## palladium diffusion along the CSL heterointerface of Ru(0001) and Ti-terminated TiN(111), matched at 16:13 surface cells, rotated by 13.9°, TiN strained by 0.3% and 0.3%
r2SCAN results
remark: this method missed its lab check; an idealized interface
migration energy of the substitutional palladium–ruthenium vacancy complex along [2-1-10]: 2.40 eV
migration energy of the substitutional palladium–ruthenium vacancy complex along [01-10]: 2.40 eV

## bare Pt(111), F atom (bonded to Pt of the surface) of adsorbed atomic F, coverage 0.94 per nm²
PBEsol ΔSCF on r2SCAN+rVV10 geometries results
remark: not checked against measurements
BE(F 1s) + Φ(adsorbate-free surface) − BE(F 1s, F bonded to H in HF gas): -6.97 eV